Relaxed structures from a DFT study of the etch step (*O)SiF3 + CF4(g) → *OCF3 + SiF4(g) (CF4 breaking the last Si-O back bond; once the site has reacted with 1 HF) on α-quartz SiO2(0001) with 9.7 F per nm²

They can include metastable forms, forms that only their symmetry keeps from distorting, and reference structures, such as a clean host or a free molecule. Many lattices were held, and may come from another functional. Learned potentials proposed many of the starting structures, and made any amorphous part.

A slab (1 C, 19 F, 15 H, 70 O and 35 Si atoms), relaxed in r2SCAN+rVV10 with the first 56 atoms held:
140
Lattice="12.8783 0 0 -6.4392 11.153 0 0 0 25" pbc="T T F"
O 4.898 0.035 6
H 0.004 0.703 6.009
O 0.299 1.628 6
H 8.283 2.296 6.009
O 8.578 3.221 6
H 3.683 3.89 6.009
O 3.978 4.815 6
H -0.916 5.483 6.009
O -0.621 6.408 6
H 7.363 7.076 6.009
O 7.658 8.001 6
H 2.764 8.669 6.009
O 3.058 9.595 6
H -1.836 10.263 6.009
H 6.634 0.006 6.192
H 2.035 1.599 6.192
H 10.314 3.192 6.192
H 5.714 4.786 6.192
H 1.115 6.379 6.192
H -3.484 7.972 6.192
H 4.794 9.565 6.192
O 7.541 0.274 6.441
O 2.942 1.867 6.441
O -1.658 3.46 6.441
O 6.621 5.053 6.441
O 2.022 6.647 6.441
O -2.578 8.24 6.441
O 5.701 9.833 6.441
Si 4.106 0.968 7.098
Si -0.493 2.562 7.098
Si 7.786 4.155 7.098
Si 3.187 5.748 7.098
Si -1.413 7.341 7.098
Si 6.866 8.935 7.098
Si 2.267 10.528 7.098
O 9.677 0.513 7.697
O 5.077 2.107 7.697
O 0.478 3.7 7.697
O 8.757 5.293 7.697
O 4.157 6.887 7.697
O -0.442 8.48 7.697
O -5.042 10.073 7.697
O -0.869 1.538 8.291
O 7.41 3.131 8.291
O 2.81 4.724 8.291
O -1.789 6.317 8.291
O 6.49 7.911 8.291
O 1.891 9.504 8.291
O -2.709 11.097 8.291
Si 10.744 0.739 8.89
Si 6.144 2.333 8.89
Si 1.545 3.926 8.89
Si -3.054 5.519 8.89
Si 5.225 7.113 8.89
Si 0.625 8.706 8.89
Si -3.974 10.299 8.89
O 6.636 0.92 9.492
O 2.049 2.524 9.513
O 10.325 4.111 9.494
O 5.73 5.705 9.489
O 1.127 7.296 9.489
O -3.463 8.893 9.491
O 4.794 10.475 9.482
O 10.05 1.576 10.088
O 5.449 3.172 10.084
O 0.848 4.765 10.086
O 9.122 6.367 10.083
O 4.49 7.936 10.068
O -0.079 9.54 10.085
O -4.678 11.142 10.075
Si 1.72 1.472 10.701
Si 9.996 3.072 10.688
Si 5.4 4.667 10.684
Si 0.804 6.26 10.687
Si -3.801 7.864 10.693
Si 4.428 9.431 10.663
Si -0.142 11.035 10.685
O 2.948 9.713 11.241
O 4.829 0.144 11.298
O 0.248 1.748 11.303
O 8.527 3.337 11.297
O 3.934 4.931 11.298
O -0.662 6.521 11.304
O 7.615 8.17 11.3
O 7.373 0.08 11.879
O 2.794 1.647 11.901
O -1.8 3.266 11.877
O 6.49 4.868 11.862
O 1.896 6.458 11.865
O -2.712 8.037 11.876
O 5.473 9.589 11.873
Si 4.135 0.983 12.494
Si -0.486 2.563 12.488
Si 7.805 4.173 12.479
Si 3.205 5.751 12.486
Si -1.397 7.344 12.487
Si 6.847 8.981 12.47
Si 2.258 10.524 12.458
O 9.693 0.498 13.049
O 5.12 2.159 13.022
O -5.1 10.194 12.982
O 0.488 3.69 13.108
O 8.79 5.307 13.067
O 4.188 6.875 13.096
O -0.409 8.474 13.087
O 3.879 0.012 13.748
O -0.869 1.546 13.687
O 7.436 3.176 13.695
O 2.814 4.736 13.678
O -1.768 6.34 13.696
O 6.503 7.971 13.687
O 1.92 9.511 13.669
H -5.399 10.659 13.774
Si 10.783 0.662 14.22
Si 6.211 2.284 14.204
Si 1.618 3.843 14.246
Si -2.993 5.465 14.237
Si 5.316 7.05 14.235
Si 0.72 8.61 14.225
F 6.756 0.863 14.613
F 5.912 5.647 14.633
F 1.285 7.198 14.631
F 2.191 2.43 14.651
F 10.43 4.055 14.676
F 4.932 10.417 14.65
F -2.835 8.946 15.035
Si -2.965 10.506 15.134
F 10.124 1.299 15.486
F 5.547 2.901 15.48
F 0.985 4.462 15.536
F 9.231 6.133 15.492
F 4.675 7.667 15.523
F 0.098 9.248 15.513
F -4.455 10.84 15.529
F -2.06 11.04 16.289
F 3.688 4.949 16.481
F 3.362 3.044 17.455
C 3.768 4.292 17.635
F 5.019 4.3 18.059
F 2.991 4.884 18.528

A slab (1 C, 19 F, 15 H, 70 O and 35 Si atoms), relaxed in r2SCAN+rVV10 with the first 56 atoms held:
140
Lattice="12.8783 0 0 -6.4392 11.153 0 0 0 25" pbc="T T F"
O 4.898 0.035 6
H 0.004 0.703 6.009
O 0.299 1.628 6
H 8.283 2.296 6.009
O 8.578 3.221 6
H 3.683 3.89 6.009
O 3.978 4.815 6
H -0.916 5.483 6.009
O -0.621 6.408 6
H 7.363 7.076 6.009
O 7.658 8.001 6
H 2.764 8.669 6.009
O 3.058 9.595 6
H -1.836 10.263 6.009
H 6.634 0.006 6.192
H 2.035 1.599 6.192
H 10.314 3.192 6.192
H 5.714 4.786 6.192
H 1.115 6.379 6.192
H -3.484 7.972 6.192
H 4.794 9.565 6.192
O 7.541 0.274 6.441
O 2.942 1.867 6.441
O -1.658 3.46 6.441
O 6.621 5.053 6.441
O 2.022 6.647 6.441
O -2.578 8.24 6.441
O 5.701 9.833 6.441
Si 4.106 0.968 7.098
Si -0.493 2.562 7.098
Si 7.786 4.155 7.098
Si 3.187 5.748 7.098
Si -1.413 7.341 7.098
Si 6.866 8.935 7.098
Si 2.267 10.528 7.098
O 9.677 0.513 7.697
O 5.077 2.107 7.697
O 0.478 3.7 7.697
O 8.757 5.293 7.697
O 4.157 6.887 7.697
O -0.442 8.48 7.697
O -5.042 10.073 7.697
O -0.869 1.538 8.291
O 7.41 3.131 8.291
O 2.81 4.724 8.291
O -1.789 6.317 8.291
O 6.49 7.911 8.291
O 1.891 9.504 8.291
O -2.709 11.097 8.291
Si 10.744 0.739 8.89
Si 6.144 2.333 8.89
Si 1.545 3.926 8.89
Si -3.054 5.519 8.89
Si 5.225 7.113 8.89
Si 0.625 8.706 8.89
Si -3.974 10.299 8.89
O 6.643 0.92 9.489
O 2.054 2.535 9.542
O 10.334 4.111 9.488
O 5.724 5.702 9.492
O 1.135 7.299 9.486
O -3.47 8.892 9.491
O 4.794 10.472 9.476
O 10.057 1.579 10.092
O 5.446 3.164 10.09
O 0.842 4.772 10.08
O 9.124 6.363 10.086
O 4.473 7.93 10.058
O -0.079 9.541 10.087
O -4.675 11.149 10.074
Si 4.412 9.426 10.649
Si 1.722 1.47 10.722
Si 10.002 3.078 10.685
Si 5.388 4.663 10.683
Si 0.803 6.265 10.683
Si -3.813 7.863 10.692
Si -0.133 11.038 10.682
O 2.928 9.717 11.213
O 4.839 0.164 11.293
O 0.253 1.759 11.325
O 8.529 3.351 11.278
O 3.92 4.918 11.298
O -0.662 6.545 11.291
O 7.59 8.151 11.278
O 7.371 0.083 11.884
O 2.792 1.613 11.938
O -1.802 3.277 11.881
O 6.47 4.854 11.867
O 1.892 6.458 11.865
O -2.724 8.047 11.874
O 5.446 9.567 11.866
Si 2.259 10.515 12.449
Si 4.119 0.918 12.522
Si -0.489 2.578 12.504
Si 7.787 4.151 12.471
Si 3.204 5.756 12.483
Si -1.408 7.347 12.48
Si 6.831 8.977 12.452
O -5.137 10.214 12.914
O 9.705 0.48 13.035
O 0.481 3.711 13.123
O 8.745 5.285 13.095
O 4.2 6.879 13.074
O -0.426 8.457 13.126
O 5.056 2.033 13.215
O 7.416 3.114 13.644
O 1.926 9.487 13.644
O -2.592 10.881 13.619
O -0.89 1.58 13.709
O 2.819 4.757 13.692
O -1.801 6.314 13.651
O 6.512 7.976 13.685
H -5.146 10.488 13.837
Si 10.779 0.663 14.219
Si -3.034 5.495 14.249
Si 5.318 7.057 14.223
Si 0.736 8.592 14.233
Si 6.262 2.208 14.275
Si 1.616 3.867 14.255
F 6.893 0.811 14.634
F 5.898 5.651 14.637
F 1.319 7.18 14.618
F 2.189 2.456 14.659
F 4.94 10.428 14.662
F 10.37 4.109 14.78
C -2.814 10.71 14.916
F -2.605 9.432 15.239
F -4.1 10.99 15.266
F 10.088 1.292 15.473
F 9.188 6.251 15.455
F 4.662 7.677 15.501
F 0.178 9.235 15.546
F 5.721 2.855 15.59
F 1.004 4.495 15.552
F 4.397 0.328 15.689
F -0.98 6.609 16.31
Si -0.91 6.415 17.862
F -0.746 4.898 18.182
F 0.305 7.214 18.424
F -2.232 6.943 18.499

A slab (1 C, 19 F, 15 H, 70 O and 35 Si atoms), relaxed in r2SCAN+rVV10 with the first 56 atoms held:
140
Lattice="12.8783 0 0 -6.4392 11.153 0 0 0 25" pbc="T T F"
O 4.898 0.035 6
H 0.004 0.703 6.009
O 0.299 1.628 6
H 8.283 2.296 6.009
O 8.578 3.221 6
H 3.683 3.89 6.009
O 3.978 4.815 6
H -0.916 5.483 6.009
O -0.621 6.408 6
H 7.363 7.076 6.009
O 7.658 8.001 6
H 2.764 8.669 6.009
O 3.058 9.595 6
H -1.836 10.263 6.009
H 6.634 0.006 6.192
H 2.035 1.599 6.192
H 10.314 3.192 6.192
H 5.714 4.786 6.192
H 1.115 6.379 6.192
H -3.484 7.972 6.192
H 4.794 9.565 6.192
O 7.541 0.274 6.441
O 2.942 1.867 6.441
O -1.658 3.46 6.441
O 6.621 5.053 6.441
O 2.022 6.647 6.441
O -2.578 8.24 6.441
O 5.701 9.833 6.441
Si 4.106 0.968 7.098
Si -0.493 2.562 7.098
Si 7.786 4.155 7.098
Si 3.187 5.748 7.098
Si -1.413 7.341 7.098
Si 6.866 8.935 7.098
Si 2.267 10.528 7.098
O 9.677 0.513 7.697
O 5.077 2.107 7.697
O 0.478 3.7 7.697
O 8.757 5.293 7.697
O 4.157 6.887 7.697
O -0.442 8.48 7.697
O -5.042 10.073 7.697
O -0.869 1.538 8.291
O 7.41 3.131 8.291
O 2.81 4.724 8.291
O -1.789 6.317 8.291
O 6.49 7.911 8.291
O 1.891 9.504 8.291
O -2.709 11.097 8.291
Si 10.744 0.739 8.89
Si 6.144 2.333 8.89
Si 1.545 3.926 8.89
Si -3.054 5.519 8.89
Si 5.225 7.113 8.89
Si 0.625 8.706 8.89
Si -3.974 10.299 8.89
O 6.635 0.92 9.494
O 2.055 2.524 9.509
O 10.324 4.11 9.493
O 5.73 5.705 9.491
O 1.125 7.296 9.489
O -3.465 8.893 9.491
O 4.793 10.475 9.483
O 10.052 1.577 10.09
O 5.449 3.172 10.084
O 0.847 4.764 10.086
O 9.121 6.366 10.082
O 4.489 7.936 10.067
O -0.079 9.539 10.085
O -4.678 11.142 10.074
Si 1.723 1.473 10.697
Si 10 3.073 10.689
Si 5.403 4.667 10.686
Si 0.803 6.259 10.687
Si -3.802 7.864 10.693
Si 4.425 9.431 10.663
Si -0.144 11.034 10.685
O 2.946 9.715 11.241
O 4.825 0.139 11.295
O 0.252 1.755 11.295
O 8.534 3.336 11.306
O 3.936 4.93 11.301
O -0.663 6.518 11.305
O 7.615 8.171 11.303
O 7.368 0.077 11.881
O 2.793 1.645 11.901
O -1.79 3.273 11.871
O 6.495 4.869 11.861
O 1.895 6.454 11.865
O -2.713 8.035 11.874
O 5.469 9.589 11.876
Si 4.134 0.979 12.493
Si -0.482 2.563 12.485
Si 7.805 4.171 12.485
Si 3.207 5.753 12.486
Si -1.4 7.341 12.487
Si 6.845 8.984 12.47
Si 2.254 10.521 12.46
O 5.122 2.153 13.017
O -5.104 10.202 12.977
O 9.684 0.495 13.056
O 0.496 3.679 13.12
O 8.787 5.306 13.079
O 4.187 6.884 13.089
O -0.414 8.474 13.085
O 3.879 0.009 13.749
O -0.869 1.528 13.665
O 7.43 3.176 13.7
O 2.823 4.743 13.686
O -1.768 6.339 13.698
O 6.502 7.978 13.69
O 1.917 9.503 13.668
H -5.431 10.699 13.738
Si 10.78 0.664 14.22
Si 6.205 2.28 14.206
Si 1.634 3.835 14.248
Si -2.978 5.442 14.236
Si 5.313 7.056 14.231
Si 0.717 8.604 14.223
F 6.754 0.86 14.615
F 2.224 2.427 14.644
F 10.46 4.023 14.626
F 5.902 5.65 14.628
F 1.279 7.189 14.623
F 4.921 10.42 14.664
F -2.92 8.918 14.973
Si -3.001 10.479 15.112
F 10.124 1.317 15.481
F 5.532 2.894 15.478
F 1.018 4.452 15.549
F 9.269 6.066 15.523
F 4.665 7.666 15.519
F 0.095 9.238 15.512
F -4.477 10.857 15.514
F -2.081 10.946 16.285
F -0.039 1.82 16.466
F -1.287 3.426 17.216
C -0.473 2.444 17.563
F 0.565 2.933 18.22
F 11.761 1.578 18.326

A slab (1 C, 19 F, 15 H, 70 O and 35 Si atoms), relaxed in r2SCAN+rVV10 with the first 56 atoms held:
140
Lattice="12.8783 0 0 -6.4392 11.153 0 0 0 25" pbc="T T F"
O 4.898 0.035 6
H 0.004 0.703 6.009
O 0.299 1.628 6
H 8.283 2.296 6.009
O 8.578 3.221 6
H 3.683 3.89 6.009
O 3.978 4.815 6
H -0.916 5.483 6.009
O -0.621 6.408 6
H 7.363 7.076 6.009
O 7.658 8.001 6
H 2.764 8.669 6.009
O 3.058 9.595 6
H -1.836 10.263 6.009
H 6.634 0.006 6.192
H 2.035 1.599 6.192
H 10.314 3.192 6.192
H 5.714 4.786 6.192
H 1.115 6.379 6.192
H -3.484 7.972 6.192
H 4.794 9.565 6.192
O 7.541 0.274 6.441
O 2.942 1.867 6.441
O -1.658 3.46 6.441
O 6.621 5.053 6.441
O 2.022 6.647 6.441
O -2.578 8.24 6.441
O 5.701 9.833 6.441
Si 4.106 0.968 7.098
Si -0.493 2.562 7.098
Si 7.786 4.155 7.098
Si 3.187 5.748 7.098
Si -1.413 7.341 7.098
Si 6.866 8.935 7.098
Si 2.267 10.528 7.098
O 9.677 0.513 7.697
O 5.077 2.107 7.697
O 0.478 3.7 7.697
O 8.757 5.293 7.697
O 4.157 6.887 7.697
O -0.442 8.48 7.697
O -5.042 10.073 7.697
O -0.869 1.538 8.291
O 7.41 3.131 8.291
O 2.81 4.724 8.291
O -1.789 6.317 8.291
O 6.49 7.911 8.291
O 1.891 9.504 8.291
O -2.709 11.097 8.291
Si 10.744 0.739 8.89
Si 6.144 2.333 8.89
Si 1.545 3.926 8.89
Si -3.054 5.519 8.89
Si 5.225 7.113 8.89
Si 0.625 8.706 8.89
Si -3.974 10.299 8.89
O 6.635 0.92 9.495
O 2.053 2.524 9.509
O 10.322 4.11 9.493
O 5.73 5.705 9.491
O 1.127 7.295 9.488
O -3.464 8.894 9.492
O 4.793 10.474 9.482
O 10.054 1.577 10.091
O 5.449 3.172 10.084
O 0.847 4.763 10.086
O 9.121 6.367 10.082
O 4.49 7.936 10.068
O -0.078 9.539 10.085
O -4.68 11.142 10.074
Si 1.722 1.473 10.697
Si 9.999 3.073 10.691
Si 5.402 4.667 10.685
Si 0.802 6.259 10.685
Si -3.803 7.864 10.693
Si 4.426 9.431 10.662
Si -0.142 11.033 10.687
O 2.946 9.713 11.24
O 4.827 0.137 11.297
O 0.252 1.755 11.298
O 8.533 3.333 11.308
O 3.935 4.93 11.3
O -0.665 6.521 11.299
O 7.613 8.171 11.3
O 7.371 0.076 11.883
O 2.796 1.645 11.897
O -1.79 3.277 11.871
O 6.494 4.868 11.861
O 1.892 6.454 11.865
O -2.715 8.035 11.877
O 5.471 9.591 11.874
Si 4.135 0.98 12.491
Si -0.482 2.567 12.486
Si 7.805 4.171 12.485
Si 3.206 5.755 12.485
Si -1.399 7.341 12.484
Si 6.846 8.985 12.469
Si 2.257 10.519 12.46
O 5.122 2.156 13.013
O -5.101 10.199 12.979
O 9.69 0.491 13.055
O 0.499 3.683 13.119
O 8.79 5.305 13.075
O 4.187 6.887 13.083
O -0.412 8.473 13.082
O 3.877 0.013 13.749
O -0.873 1.541 13.671
O 7.427 3.182 13.704
O 2.824 4.747 13.687
O -1.763 6.335 13.693
O 6.502 7.977 13.689
O 1.919 9.502 13.668
H -5.411 10.674 13.761
Si 10.784 0.664 14.221
Si 6.199 2.289 14.208
Si 1.641 3.828 14.245
Si -2.982 5.451 14.236
Si 5.308 7.062 14.229
Si 0.716 8.605 14.222
F 6.746 0.872 14.626
F 2.239 2.417 14.618
F 5.893 5.656 14.635
F 1.274 7.19 14.629
F 10.449 4.037 14.654
F 4.94 10.424 14.66
F -2.836 8.927 15.002
Si -2.965 10.485 15.124
F 10.121 1.304 15.483
F 5.513 2.909 15.471
F 9.258 6.101 15.507
F 4.655 7.679 15.511
F 0.094 9.246 15.508
F -4.454 10.811 15.53
F 1.032 4.423 15.558
F -2.061 11.001 16.288
F 0.026 1.677 16.369
F 1.842 1.869 17.534
C 0.543 1.625 17.596
F 0.339 0.42 18.103
F -0.046 2.535 18.353

A slab (1 C, 19 F, 15 H, 70 O and 35 Si atoms), relaxed in r2SCAN+rVV10 with the first 56 atoms held:
140
Lattice="12.8783 0 0 -6.4392 11.153 0 0 0 25" pbc="T T F"
O 4.898 0.035 6
H 0.004 0.703 6.009
O 0.299 1.628 6
H 8.283 2.296 6.009
O 8.578 3.221 6
H 3.683 3.89 6.009
O 3.978 4.815 6
H -0.916 5.483 6.009
O -0.621 6.408 6
H 7.363 7.076 6.009
O 7.658 8.001 6
H 2.764 8.669 6.009
O 3.058 9.595 6
H -1.836 10.263 6.009
H 6.634 0.006 6.192
H 2.035 1.599 6.192
H 10.314 3.192 6.192
H 5.714 4.786 6.192
H 1.115 6.379 6.192
H -3.484 7.972 6.192
H 4.794 9.565 6.192
O 7.541 0.274 6.441
O 2.942 1.867 6.441
O -1.658 3.46 6.441
O 6.621 5.053 6.441
O 2.022 6.647 6.441
O -2.578 8.24 6.441
O 5.701 9.833 6.441
Si 4.106 0.968 7.098
Si -0.493 2.562 7.098
Si 7.786 4.155 7.098
Si 3.187 5.748 7.098
Si -1.413 7.341 7.098
Si 6.866 8.935 7.098
Si 2.267 10.528 7.098
O 9.677 0.513 7.697
O 5.077 2.107 7.697
O 0.478 3.7 7.697
O 8.757 5.293 7.697
O 4.157 6.887 7.697
O -0.442 8.48 7.697
O -5.042 10.073 7.697
O -0.869 1.538 8.291
O 7.41 3.131 8.291
O 2.81 4.724 8.291
O -1.789 6.317 8.291
O 6.49 7.911 8.291
O 1.891 9.504 8.291
O -2.709 11.097 8.291
Si 10.744 0.739 8.89
Si 6.144 2.333 8.89
Si 1.545 3.926 8.89
Si -3.054 5.519 8.89
Si 5.225 7.113 8.89
Si 0.625 8.706 8.89
Si -3.974 10.299 8.89
O 6.632 0.92 9.496
O 2.051 2.523 9.511
O 10.322 4.11 9.493
O 5.731 5.705 9.49
O 1.126 7.296 9.49
O -3.463 8.893 9.49
O 4.795 10.475 9.481
O 10.05 1.576 10.089
O 5.448 3.173 10.083
O 0.847 4.764 10.085
O 9.123 6.367 10.083
O 4.491 7.937 10.068
O -0.077 9.539 10.086
O -4.68 11.142 10.074
Si 1.721 1.472 10.699
Si 9.996 3.072 10.688
Si 5.402 4.667 10.685
Si 0.804 6.259 10.687
Si -3.798 7.865 10.694
Si 4.43 9.432 10.663
Si -0.143 11.033 10.688
O 2.951 9.718 11.242
O 4.827 0.132 11.303
O 0.251 1.754 11.303
O 8.528 3.335 11.302
O 3.935 4.931 11.299
O -0.662 6.517 11.304
O 7.621 8.172 11.305
O 7.373 0.081 11.881
O 2.795 1.643 11.899
O -1.798 3.27 11.873
O 6.492 4.87 11.861
O 1.894 6.452 11.867
O -2.707 8.039 11.873
O 5.477 9.593 11.872
Si 4.136 0.982 12.494
Si -0.484 2.571 12.487
Si 7.805 4.174 12.481
Si 3.206 5.75 12.487
Si -1.395 7.342 12.486
Si 6.849 8.985 12.472
Si 2.26 10.528 12.459
O 5.126 2.161 13.004
O -5.098 10.201 12.984
O 9.693 0.504 13.051
O 0.487 3.702 13.108
O 8.79 5.308 13.069
O 4.186 6.881 13.091
O -0.403 8.47 13.083
O -0.865 1.549 13.683
O 7.431 3.183 13.701
O 2.825 4.735 13.684
O -1.766 6.34 13.696
O 6.502 7.977 13.689
O 1.922 9.514 13.669
O 3.884 0.029 13.763
H -5.422 10.689 13.752
Si 10.786 0.669 14.219
Si 6.196 2.299 14.203
Si 1.621 3.843 14.243
Si -2.988 5.459 14.236
Si 5.311 7.06 14.233
Si 0.727 8.606 14.221
F 6.734 0.883 14.637
F 2.18 2.42 14.63
F 5.901 5.656 14.637
F 1.296 7.195 14.622
F 4.935 10.423 14.648
F 10.44 4.045 14.66
F -2.898 8.911 14.947
Si -2.982 10.469 15.116
F 10.131 1.307 15.486
F 5.506 2.934 15.456
F 1.008 4.462 15.542
F 9.243 6.112 15.501
F 4.662 7.677 15.516
F 0.102 9.238 15.51
F -4.457 10.835 15.535
F -2.054 10.909 16.293
F 3.181 2.227 17.273
F 5.117 1.919 18.197
C 3.864 2.279 18.411
F 3.83 3.517 18.882
F 3.31 1.456 19.289

A slab (1 C, 19 F, 15 H, 70 O and 35 Si atoms), relaxed in r2SCAN+rVV10 with the first 56 atoms held:
140
Lattice="12.8783 0 0 -6.4392 11.153 0 0 0 25" pbc="T T F"
O 4.898 0.035 6
H 0.004 0.703 6.009
O 0.299 1.628 6
H 8.283 2.296 6.009
O 8.578 3.221 6
H 3.683 3.89 6.009
O 3.978 4.815 6
H -0.916 5.483 6.009
O -0.621 6.408 6
H 7.363 7.076 6.009
O 7.658 8.001 6
H 2.764 8.669 6.009
O 3.058 9.595 6
H -1.836 10.263 6.009
H 6.634 0.006 6.192
H 2.035 1.599 6.192
H 10.314 3.192 6.192
H 5.714 4.786 6.192
H 1.115 6.379 6.192
H -3.484 7.972 6.192
H 4.794 9.565 6.192
O 7.541 0.274 6.441
O 2.942 1.867 6.441
O -1.658 3.46 6.441
O 6.621 5.053 6.441
O 2.022 6.647 6.441
O -2.578 8.24 6.441
O 5.701 9.833 6.441
Si 4.106 0.968 7.098
Si -0.493 2.562 7.098
Si 7.786 4.155 7.098
Si 3.187 5.748 7.098
Si -1.413 7.341 7.098
Si 6.866 8.935 7.098
Si 2.267 10.528 7.098
O 9.677 0.513 7.697
O 5.077 2.107 7.697
O 0.478 3.7 7.697
O 8.757 5.293 7.697
O 4.157 6.887 7.697
O -0.442 8.48 7.697
O -5.042 10.073 7.697
O -0.869 1.538 8.291
O 7.41 3.131 8.291
O 2.81 4.724 8.291
O -1.789 6.317 8.291
O 6.49 7.911 8.291
O 1.891 9.504 8.291
O -2.709 11.097 8.291
Si 10.744 0.739 8.89
Si 6.144 2.333 8.89
Si 1.545 3.926 8.89
Si -3.054 5.519 8.89
Si 5.225 7.113 8.89
Si 0.625 8.706 8.89
Si -3.974 10.299 8.89
O 6.637 0.921 9.494
O 2.054 2.524 9.509
O 10.324 4.111 9.494
O 5.729 5.704 9.489
O 1.125 7.296 9.49
O -3.464 8.893 9.49
O 4.794 10.474 9.482
O 10.054 1.577 10.091
O 5.447 3.172 10.083
O 0.847 4.764 10.086
O 9.12 6.366 10.082
O 4.489 7.936 10.067
O -0.079 9.54 10.084
O -4.678 11.142 10.074
Si 1.722 1.473 10.698
Si 10 3.074 10.691
Si 5.399 4.666 10.684
Si 0.801 6.259 10.687
Si -3.804 7.864 10.692
Si 4.427 9.431 10.662
Si -0.142 11.034 10.685
O 2.947 9.716 11.24
O 4.826 0.141 11.293
O 0.251 1.757 11.295
O 8.532 3.336 11.304
O 3.933 4.93 11.3
O -0.666 6.518 11.303
O 7.611 8.17 11.297
O 7.369 0.076 11.882
O 2.794 1.646 11.9
O -1.793 3.276 11.875
O 6.49 4.868 11.86
O 1.891 6.452 11.868
O -2.716 8.035 11.875
O 5.471 9.59 11.874
Si 4.136 0.981 12.49
Si -0.483 2.564 12.485
Si 7.804 4.174 12.481
Si 3.204 5.752 12.487
Si -1.401 7.342 12.485
Si 6.845 8.982 12.469
Si 2.255 10.519 12.46
O 5.122 2.157 13.014
O -5.099 10.194 12.978
O 9.685 0.492 13.059
O 0.496 3.679 13.123
O 8.784 5.313 13.068
O 4.184 6.884 13.089
O -0.414 8.473 13.082
O 3.883 0.009 13.745
O -0.873 1.533 13.666
O 7.431 3.182 13.699
O 2.824 4.741 13.687
O -1.77 6.339 13.696
O 6.502 7.973 13.687
O 1.919 9.499 13.665
H -5.395 10.657 13.773
Si 10.785 0.658 14.22
Si 6.204 2.287 14.204
Si 1.637 3.829 14.248
Si -3.001 5.473 14.239
Si 5.309 7.058 14.231
Si 0.714 8.606 14.222
F 6.753 0.868 14.615
F 2.231 2.419 14.636
F 5.894 5.651 14.634
F 1.268 7.192 14.634
F 10.416 4.063 14.686
F 4.935 10.415 14.655
F -2.831 8.929 15.006
Si -2.961 10.487 15.123
F 10.132 1.301 15.488
F 5.528 2.903 15.473
F 9.221 6.153 15.487
F 4.662 7.675 15.515
F 0.092 9.254 15.505
F -4.45 10.817 15.522
F 1.026 4.437 15.554
F -2.056 11.005 16.285
F 0.019 1.74 16.414
F -1.206 3.31 17.268
C -0.37 2.326 17.548
F 0.692 2.805 18.172
F 11.905 1.431 18.312

A slab (1 C, 15 F, 15 H, 70 O and 34 Si atoms), relaxed in r2SCAN+rVV10 with the first 56 atoms held:
135
Lattice="12.8783 0 0 -6.4392 11.153 0 0 0 25" pbc="T T F"
O 4.898 0.035 6
H 0.004 0.703 6.009
O 0.299 1.628 6
H 8.283 2.296 6.009
O 8.578 3.221 6
H 3.683 3.89 6.009
O 3.978 4.815 6
H -0.916 5.483 6.009
O -0.621 6.408 6
H 7.363 7.076 6.009
O 7.658 8.001 6
H 2.764 8.669 6.009
O 3.058 9.595 6
H -1.836 10.263 6.009
H 6.634 0.006 6.192
H 2.035 1.599 6.192
H 10.314 3.192 6.192
H 5.714 4.786 6.192
H 1.115 6.379 6.192
H -3.484 7.972 6.192
H 4.794 9.565 6.192
O 7.541 0.274 6.441
O 2.942 1.867 6.441
O -1.658 3.46 6.441
O 6.621 5.053 6.441
O 2.022 6.647 6.441
O -2.578 8.24 6.441
O 5.701 9.833 6.441
Si 4.106 0.968 7.098
Si -0.493 2.562 7.098
Si 7.786 4.155 7.098
Si 3.187 5.748 7.098
Si -1.413 7.341 7.098
Si 6.866 8.935 7.098
Si 2.267 10.528 7.098
O 9.677 0.513 7.697
O 5.077 2.107 7.697
O 0.478 3.7 7.697
O 8.757 5.293 7.697
O 4.157 6.887 7.697
O -0.442 8.48 7.697
O -5.042 10.073 7.697
O -0.869 1.538 8.291
O 7.41 3.131 8.291
O 2.81 4.724 8.291
O -1.789 6.317 8.291
O 6.49 7.911 8.291
O 1.891 9.504 8.291
O -2.709 11.097 8.291
Si 10.744 0.739 8.89
Si 6.144 2.333 8.89
Si 1.545 3.926 8.89
Si -3.054 5.519 8.89
Si 5.225 7.113 8.89
Si 0.625 8.706 8.89
Si -3.974 10.299 8.89
O 6.643 0.919 9.486
O 2.056 2.535 9.539
O 10.332 4.11 9.486
O 5.725 5.701 9.486
O 1.125 7.297 9.487
O -3.468 8.894 9.495
O 4.795 10.472 9.474
O 10.055 1.577 10.091
O 5.449 3.165 10.091
O 0.841 4.771 10.08
O 9.122 6.363 10.083
O 4.476 7.93 10.059
O -0.079 9.543 10.086
O -4.675 11.149 10.073
Si 4.415 9.427 10.649
Si 1.723 1.47 10.719
Si 10.002 3.076 10.684
Si 5.394 4.665 10.681
Si 0.802 6.263 10.686
Si -3.815 7.861 10.693
Si -0.132 11.04 10.682
O 2.932 9.719 11.214
O 4.842 0.169 11.296
O 0.251 1.754 11.317
O 8.53 3.348 11.281
O 3.928 4.922 11.299
O -0.661 6.534 11.308
O 7.589 8.152 11.279
O 7.376 0.089 11.88
O 2.793 1.618 11.936
O -1.799 3.277 11.875
O 6.482 4.866 11.859
O 1.898 6.463 11.858
O -2.728 8.034 11.879
O 5.45 9.572 11.866
Si 2.264 10.523 12.446
Si 4.122 0.929 12.522
Si -0.485 2.577 12.495
Si 7.794 4.162 12.469
Si 3.209 5.762 12.481
Si -1.406 7.351 12.489
Si 6.835 8.983 12.452
O -5.129 10.218 12.908
O 9.711 0.487 13.032
O 0.492 3.711 13.1
O 8.766 5.295 13.08
O 4.205 6.886 13.071
O -0.426 8.479 13.106
O 5.06 2.049 13.206
O 1.927 9.497 13.645
O -2.587 10.899 13.626
O -0.882 1.583 13.705
O 7.415 3.138 13.652
O 2.819 4.767 13.691
O -1.786 6.342 13.692
O 6.515 7.986 13.689
H -5.146 10.51 13.826
Si 10.788 0.664 14.215
Si 1.61 3.882 14.248
Si -3.022 5.49 14.247
Si 5.322 7.061 14.221
Si 0.728 8.61 14.223
Si 6.26 2.226 14.273
F 6.892 0.829 14.63
F 5.91 5.655 14.623
F 1.288 7.19 14.609
F 4.949 10.426 14.647
F 2.184 2.477 14.672
F 10.386 4.093 14.741
C -2.822 10.728 14.921
F -2.63 9.448 15.244
F -4.109 11.021 15.26
F 10.102 1.284 15.476
F 0.969 4.519 15.524
F 9.201 6.218 15.468
F 4.664 7.669 15.504
F 0.156 9.25 15.53
F 5.709 2.865 15.588
F 4.39 0.336 15.702
